Within r²SCAN, CmAtO₅ (C2/c, monoclinic) is found to have a nearest neighbours (At–O) of 1.96 Å and a nearest neighbours (Cm–O) of 2.18 Å.
Na2GaAs2 (C2/m) was studied in r²SCAN, where its colour CIELAB (L*) equals 65, its colour CIELAB (a*) equals -2, its colour CIELAB (b*) equals -4 and its colour CIELAB (C*) equals 4.
Within HSE06, Pa₂NHTe₂ (Ibam, orthorhombic) is found to have a calculated least direct gap of 0.57 eV.
Within r²SCAN, Mg₃Au₄Ga₇ (C2/m, monoclinic) is found to have a mean Bader charge (Mg) of 1.61 e, a mean Bader charge (Au) of -1.47 e and a mean Bader charge (Ga) of 0.15 e.
Within r2SCAN+rVV10, Cs3Pb2SnCl9 (P-3m1) is found to have an electrons per atom (filled shells, Cs 5p) of 6.0, a band centre from the valence band top (filled shells, Cs 5p) of -8.87 eV, an electrons per atom (filled shells, Pb 6s) of 1.9, a band centre from the valence band top (filled shells, Pb 6s) of -7.47 eV, an electrons per atom (filled shells, Pb 6p) of 1.3 and an electrons per atom (filled shells, Sn 5s) of 1.9.
Within r²SCAN, Rb₃IrO₆ (P4/mnc, tetragonal) is found to have a mean Bader basin volume (Rb) of 25.8 Å³, a mean Bader basin volume (Ir) of 9.4 Å³ and a mean Bader basin volume (O) of 16.4 Å³.
Sr₅RhCl₅ (C2/m, monoclinic) was studied in r2SCAN+rVV10, where its net moment equals 0.0 μB per atom.
Within r2SCAN+rVV10, InGeF3 (P21/m) is found to have an electrons per atom (filled shells, In 5s) of 1.8, a band centre from the valence band top (filled shells, In 5s) of -1.32 eV, an electrons per atom (filled shells, In 5p) of 0.5, a band centre from the valence band top (filled shells, In 5p) of -3.79 eV, an electrons per atom (filled shells, Ge 4s) of 1.5 and a band centre from the valence band top (filled shells, Ge 4s) of -4.93 eV.
Within r²SCAN, Hf₄Ir₅Zn (P4/mmm, tetragonal) is found to have a permittivity at 633 nm (ε1) of 2.3 and a permittivity at 633 nm (ε2) of 15.
BaAgAu₂ (R3̄m, rhombohedral) was studied in r²SCAN, where its elastic constant (C11) equals 99.6 GPa, its elastic constant (C12) equals 51.9 GPa, its elastic constant (C13) equals 33.1 GPa, its elastic constant (C33) equals 73.7 GPa, its elastic constant (C44) equals 20.5 GPa and its elastic constant (C14) equals 9.3 GPa.
Pd₈Ge₂As (C2/m, monoclinic) was studied in r²SCAN, where its shear modulus equals 32.8 GPa, its Young's modulus equals 92.0 GPa, its Poisson ratio equals 0.40, its density equals 10.6 g/cm³, its hydrostatic bulk modulus equals 158 GPa and its universal anisotropy index equals 1.4.
ordered Sc₃GeTe₀.₅S₁.₅ (C2/m, monoclinic) was studied in r²SCAN, where its reflectance (450 nm) equals 36 %, its reflectance (550 nm) equals 40 %, its reflectance (633 nm) equals 40 % and its reflectance (650 nm) equals 40 %.